Simulation summary

Al3 Ge2 Mg3 Pd1 (space group P-62m), substitutional As on the Ge site (AsGe), doped with 16.7% arsenic; HISS; density of states within about 0.4 eV of the Fermi level: 0.127 states/eV per atom
Sc6P2Te3S (space group P-1), N substituting for P, 1 in 6; HSE06; density of states within about 0.4 eV of the Fermi level: 0.316 states/eV per atom